DFT results

We ran DFT (r2SCAN) on rhombohedral Sr₂ZrSn(BO₃)₄ in #148 and found that its electron polaron level depth (E_CBM − ε_pol) is 2.56 eV, its EST (electron) is 0.83 eV and its self-trapping energy of a metal- or metalloid-centered electron polaron is 0.83 eV.
We ran DFT (r2SCAN) on zircon-type LuVO4 in I41/amd and found that its electron polaron level depth (E_CBM − ε_pol) is 1.09 eV, its EST (electron) is 0.24 eV and its depth of the self-trapped electron level on V is 1.09 eV.
When cubic ZrO₂ is calculated with DFT (r2SCAN), the electron polaron level depth (E_CBM − ε_pol) is 0.96 eV, the EST (electron) is 0.07 eV and the self-trapping energy of a metal- or metalloid-centered electron polaron is 0.07 eV.
When Rb8Ta6O19 in I4/m is calculated with DFT (r2SCAN), the electron polaron level depth (E_CBM − ε_pol) is 0.73 eV, the EST (electron) is 0.05 eV and the depth of the self-trapped electron level on Ta is 0.00 eV.